DFT results

r²SCAN gives orthorhombic Co$_{6}$InN$_{3}$ (Cmmm, #65) a density of 5.20 g/cm3, an energy above the lowest-energy combination of other phases of 60 meV/atom, a crystal binding energy relative to isolated atoms of 4.48 eV/atom and a density of states at the Fermi level of 0.45 per eV per atom.